Task: estimate the LAK on r2SCAN geometries result for cubic SrTiO3 (Pm-3m) with Sn on 6.25% of the Ti sites (1.0×10²¹ cm⁻³) (periodic array of neutral dopants, at the undoped r2SCAN lattice, no spin-orbit coupling) (remark: not checked against measurements; forms that distort the whole host were lower).
Answer: energy of the lowest split conduction-band-edge level in the doped crystal relative to the undoped edge 0.056 eV, spectral weight of the lowest level of the split conduction band edge 75 %, shift of the second-lowest split CBM level upon doping 0.348 eV and spectral weight of the second-lowest level of the split conduction band edge 18 %

Q: What does PBEsol ΔSCF on r2SCAN+rVV10 geometries give for a C atom (in C4H10AlO2; bonded to 3 H and O) of the adsorbed product of the step O-AlMe(OiPr)* + H2O2 → O-Al(OMe)(OiPr)* + H2O (earlier: AlMe2(OiPr) monomer binds at O-H and loses Me as CH4) on (0001)-oriented α-Al2O3 with its surface hydroxylated to 15.3 bridging OH per nm² (adsorption density 0.73 nm⁻²) (remark: not checked against measurements; the product may have lower forms)?
A: The C 1s core-level shift with respect to C bound to 3 H and Al in gaseous dimethylaluminum isopropoxide is 0.50 eV.

Task: estimate the PBEsol on r2SCAN geometries result for vacancy-assisted osmium migration in niobium(IV) carbide [Fm-3m, no. 225] (C-site substitutional–vacancy pair, vacancy also on the C site) (remark: not checked against measurements; the ideal crystal is unstable in this method; activation energies built on it missed their lab check).
Answer: migration barrier in all three dimensions 2.30 eV and highest transition-state energy among the impurity hops, referenced to the ground-state impurity–vacancy complex 1.11 eV

Q: What does PBE0-D3(BJ)//ωB97X-D3(BJ) give for the gas-phase ligand exchange Nb(CH3)Cl4 + Al(CH3)3 → Nb(CH3)2Cl3 + Al(CH3)2Cl (remark: not checked against measurements)?
A: The molar reaction enthalpy Δ_rH at T = 298 K is -40.8 kJ/mol.

Q: What does ωB97M-V//ωB97X-D3(BJ) give for gaseous NbCl5(SMe2) (name: pentachloro(dimethyl sulfide)niobium) (remark: not checked against measurements)?
A: The vertical ionization potential is 9.92 eV, the VEA is 2.75 eV, the EA (adiabatic) is 3.18 eV and the vertical electron detachment energy of the anion is 3.42 eV.

Q: What does r2SCAN+rVV10 give for one NH3 molecule in GeS2 with an amorphous structure (at one cell's bottleneck, in a ring of 11 Ge and 11 S atoms, centred 2.4 Å from the nearest atom of the undisturbed glass, closest contact H to S 2.24 Å, at the transition state) (remark: a learned potential made the glass; the barrier is only a lower bound for its path; a lower path may be missing)?
A: The harmonic vibrational frequency of the guest's highest mode with the glass atoms frozen is 3570 cm⁻¹, the ω_harm of the guest (2nd highest mode, fixed host) is 3550 cm⁻¹, the harmonic vibrational frequency of the guest's 3rd highest mode with the glass atoms frozen is 3430 cm⁻¹, the 4th highest harmonic vibrational wavenumber of the guest in the rigid glass is 1630 cm⁻¹, the 5th highest harmonic vibrational wavenumber of the guest in the rigid glass is 1620 cm⁻¹ and the 6th highest harmonic vibrational wavenumber of the guest in the rigid glass is 1020 cm⁻¹.

Q: What does rev-vdW-DF2 give for an adlayer of IrCp on Ir(100) (surface cell area 1.86 nm²)?
A: The surface work function at 3.8 adsorbates/nm² is 3.76 eV, the q_Bader per adsorbate (average, 3.8 nm⁻²) is 0.04 e, the surface work function at 4.3 adsorbates/nm² is 3.68 eV, the q_Bader per adsorbate (average, 4.3 nm⁻²) is 0.01 e, the surface work function at 4.8 adsorbates/nm² is 3.98 eV and the q_Bader per adsorbate (average, 4.8 nm⁻²) is -0.01 e.

Q: What does rev-vdW-DF2//r2SCAN+rVV10 give for aniline adsorbed on Ge(111), with one Cl on each top Ge atom (coverage 0.80 per nm², intact) (remark: not checked against measurements)?
A: The adsorbate binding energy E_b (more negative = stronger binding) is -0.39 eV.

Task: estimate the r2SCAN meta-GGA result for an unsupported 1.19-nm-thick nanosheet with (111) faces, made of elemental silver [Fm-3m, no. 225] (5 atomic layers thick, top surface covered by an ordered chlorine overlayer at 6.9 atoms nm⁻²).
Answer: optimized spacing between layers 1 and 2, counted from the top surface 2.342 Å, optimized spacing between layers 2 and 3, counted from the top surface 2.379 Å and optimized spacing between layers 3 and 4, counted from the top surface 2.365 Å

Task: estimate the PBE0-D3(BJ)/SMD//B3LYP-D4 with no outer waters and a literature proton hydration energy result for the acid dissociation [TiO(C2H3O2)2(H2O)2] ⇌ [Ti(C2H3O2)2(OH)3]⁻ + H⁺ in water (ligand, in any protonation state: acetate) (remark: the same calculation in ωB97M-V/SMD missed its lab check; the method's mean absolute error on like measurements is 4.1 log units).
Answer: pKa (25 °C) 4.3

Task: estimate the PBE0-D3(BJ)//ωB97X-D3(BJ) result for the exchange reaction Pt(CH2CHCH2)2(g) + SiCl(CH3)3(g) → Pt(CH2CHCH2)Cl(g) + Si(CH2CHCH2)(CH3)3(g) (remark: not checked against measurements; part of the path wasn't followed, so the barrier may be higher).
Answer: enthalpy of the singlet transition state for step 2 of 2 relative to the separated reactants at 298 K 115.2 kJ/mol

Q: What does DD-r2SCAN give for Sc on Zr's site in monoclinic ZrO2 [P21/c] (net spin 1 μB at charge 0 and 0 μB at charge -1) (remark: the same atoms are lower as another defect; the host itself traps this carrier about as well)?
A: The (-/0) CTL above the VBM is 1.04 eV and the (-/0) CTL below the CBM is 4.97 eV.

Task: estimate the RPBE//rev-vdW-DF2 result for CoH(PF3)4* dissociation to Co(PF3)4* and H* on the Co/Si-terminated CoSi(100) surface with 12.8 preadsorbed Si atoms per nm² (surface cell area 1.56 nm²) (remark: no saddle was found on the path; the reactant is unbound in this method, so this means little).
Answer: activation energy along the proposed path, from the adsorbed reactant 0.58 eV

Q: What does TASK give for an O vacancy with 2 Al substituting for 2 neighboring Hf near the a-HfO2/a-InGaZnO4 interface (z = 5.7 Å into amorphous HfO2, with z = 0 at interface 1) (remark: one site in one model; shallow levels aren't counted; the defect moves or rebonds away from this site; includes a wider rearrangement of the stack)?
A: The most stable defect charge state with the Fermi energy at the amorphous InGaZnO4 valence-band edge is 4 e and the stable charge state at the CBM of amorphous InGaZnO4 is 0.00 e.

Task: estimate the r2SCAN meta-GGA result for a hafnium atom occupying a lanthanum lattice site next to an aluminum atom occupying a lanthanum lattice site in hexagonal lanthanum(III) oxide [P-3m1, no. 164] (charge +1, C1 but nearly Cs symmetry, local vibrational mode: the highest of 5, mainly a stretch of O-Al) (remark: its lab check passed, but had no case like this).
Answer: harmonic isotopic shift on replacing ¹⁶O with ¹⁸O at a site 1.81 Å from the defect's Al -26.7 cm⁻¹

Q: What does r2SCAN+rVV10//rev-vdW-DF2 give for the SiBrCH3 adsorbate on Mo(110) (remark: the same calculation in rev-vdW-DF2 missed its lab check; some starts fell apart, so it may be short-lived)?
A: The E_form using CH4, SiH4, HBr and H2 gases as references is -2.05 eV.